DFT results

| Crystal | System | Functional | Remark | Overall ΔE per removed atom [eV] |
|---|---|---|---|---|
| surface-fluorinated α-Al2O3(0001), 10.2 F nm⁻² | reaction Al* + 3 F* + 2 CH3OH(g) → Al vacancy + AlF(OCH3)2(g) + 2 HF(g) at a top Al atom (originally bonded to 3 F and 3 O), after surface restructuring, in a cell of 1.37 nm² | r2SCAN+rVV10 | this method missed its lab check on which materials etch; the starting site has a lower form; the surface has many rebuilt forms, and lower ones may exist | 5.73 |